According to PBEsol, VZrCN (I41md) has a lowest ω_opt(Γ) (< 0 if imaginary) of 124.2 cm^-1. At the PBEsol level, RhAsSe (P213) shows a lowest ω_opt(Γ) (< 0 if imaginary) of 123.0 cm^-1, a relative permittivity εr (electronic contribution, averaged over directions) of 21.12, a n_avg (long-wavelength limit, mean over directions) of 4.596 and a double refraction (ne − no) of 0.000. According to PBEsol, TiRu3C2N2 (I4/mmm) has a lowest ω_opt(Γ) (< 0 if imaginary) of -224.7 cm^-1. According to r2SCAN, Ga2Ag2STe3 (C2) (1.5 GPa) has a lowest ω_opt(Γ) (< 0 if imaginary) of 22.68 cm^-1. According to optPBE-vdW, AlCuPt2 (P4/mmm) has a lowest ω_opt(Γ) (< 0 if imaginary) of 83.88 cm^-1. At the HSE06 level, SiGe (Amm2) ([100], [001] shear strain component = +3%) shows a lowest ω_opt(Γ) (< 0 if imaginary) of 75.50 cm^-1. According to PET-OMat-S (machine-learned potential), Cu4AuHf (F-43m) (+2% (001) biaxial strain, out-of-plane dimension fixed) has a lowest ω_opt(Γ) (< 0 if imaginary) of 84.43 cm^-1. According to r2SCAN, LuLaSi2O7 (C2) (cell parameters taken from YLuSi2O7) has a lowest ω_opt(Γ) (< 0 if imaginary) of 46.65 cm^-1, a relative permittivity εr (electronic contribution, averaged over directions) of 3.211 and a n_avg (long-wavelength limit, mean over directions) of 1.792. At the r²SCAN+D3(BJ) level, rhombohedral MoS2 (4 GPa) shows a lowest ω_opt(Γ) (< 0 if imaginary) of 298.8 cm^-1. According to PBEsol, GaGeIO6 (P312) (remark: doubtful: two programs disagree under PBEsol) has a lowest ω_opt(Γ) (< 0 if imaginary) of 37.13 cm^-1. According to r2SCAN, Y2MgO4 (Fd-3m) has a lowest ω_opt(Γ) (< 0 if imaginary) of 64.97 cm^-1, a relative permittivity εr (electronic contribution, averaged over directions) of 3.466, a n_avg (long-wavelength limit, mean over directions) of 1.862 and a double refraction (ne − no) of 0.000. According to PBEsol, Ga5P3Sb2 (R3m) has a lowest ω_opt(Γ) (< 0 if imaginary) of 35.83 cm^-1. At the PBEsol level, Zn3MgS4 (P-4m2) shows a lowest ω_opt(Γ) (< 0 if imaginary) of 64.83 cm^-1, a κl,avg (300 K) of 16.68 W/(m·K), an in-plane (⊥ c) lattice thermal conductivity at room temperature of 18.26 W/(m·K), a lattice thermal conductivity κL along c at room temperature of 13.54 W/(m·K) and an isotropic average of the lattice thermal conductivity tensor at room temperature in the absence of isotopic disorder of 17.45 W/(m·K). According to PET-OMat-S (machine-learned potential), Ni2CoMn3 (Pmmm) (remark: not the ground state) has a lowest ω_opt(Γ) (< 0 if imaginary) of 123.2 cm^-1. According to HSE06, CdAg2SiSeTe3 (Cm) (-1.2% biaxial strain parallel to (100)) has a lowest ω_opt(Γ) (< 0 if imaginary) of 30.19 cm^-1. According to PET-OMat-S (machine-learned potential), BaSe3 (C2/m) has a lowest ω_opt(Γ) (< 0 if imaginary) of 42.74 cm^-1. According to PET-OMAD-S (machine-learned potential), BaYAgSe3 (Cmcm) has a lowest ω_opt(Γ) (< 0 if imaginary) of 42.09 cm^-1. According to PET-OMat-S (machine-learned potential), CuRh2W (I4/mmm) has a lowest ω_opt(Γ) (< 0 if imaginary) of 125.7 cm^-1. At the CHGNet 0.3.0 (machine-learned potential) level, Ti6SeO5 (P-62m) (-1% biaxial strain parallel to (10-10)) shows a lowest ω_opt(Γ) (< 0 if imaginary) of 96.42 cm^-1. According to r²SCAN+D3(BJ), ZrS3 (P21/m) (+3% uniaxial strain along [010]) has a lowest ω_opt(Γ) (< 0 if imaginary) of 82.28 cm^-1. At the AM05 level, PdRhTi4 (P4/mmm) shows a lowest ω_opt(Γ) (< 0 if imaginary) of 99.18 cm^-1. According to PBEsol, AlIn3As2Sb2 (P3m1) (+1% [0001] uniaxial strain) has a lowest ω_opt(Γ) (< 0 if imaginary) of 26.92 cm^-1. According to r2SCAN, CuSrGe3 (I4mm) (cell parameters taken from SrPtGe3) has a lowest ω_opt(Γ) (< 0 if imaginary) of 93.50 cm^-1. At the HSE06 level, ZnCd3Se4 (I-42m) shows a lowest ω_opt(Γ) (< 0 if imaginary) of 50.15 cm^-1.